Calculated properties

gas-phase proton-transfer reaction Zr(CH3O)3Cl + CH3OH → Zr(CH3O)4 + HCl; ωB97X-D3(BJ); r_Zr–O (new bond in product 1): 1.93 Å; Mayer bond order between the newly bonded Zr and O atoms in the first product: 0.85; first product's Hirshfeld charge on zirconium: 0.87 e; interatomic distance R(H-Cl) of the newly created bond in the second product: 1.28 Å; Mayer's bond order for the new hydrogen-chlorine bond in the second-listed product: 0.99
third transition state in the aqueous cleavage of the Zr-O bond of ZrF3-OSi(OH)3 (a cluster model of a silicate of Zr) by HF, 3 further explicit waters, etchant at 1 mol/L, a path on which the metal first binds the new group; at this point: Zr-O breaks; B3LYP-D4/C-PCM; Zr–O_LG distance (LG: leaving group): 2.944 Å; modulus of the imaginary frequency ωi: 85 cm⁻¹
transition state of the first step in aqueous-phase Zr-O cleavage of the ZrO2 model compound Zr(OH)3-OZr(OH)3 by F⁻, 1 further explicit water, etchant at 1 mol/L, a path on which the metal first binds the new group; at this point: Zr-F forms; B3LYP-D4/C-PCM; Zr–O_LG distance (LG: leaving group): 1.963 Å; modulus of the imaginary frequency ωi: 97 cm⁻¹; zirconium–fluorine separation along the forming bond: 3.094 Å; bond angle between the attacking and departing groups: 80 degrees